Within vdW-DF2, Ni₄PtMn₃ (space group I4/mmm) is found to have a total magnetic moment per atom of 0.68 μ_B/atom.